formula  functional  formation energy [eV/atom]
orthorhombic Cu2MnGeSe4  MACE-MPA-0 (machine-learned potential)  -0.31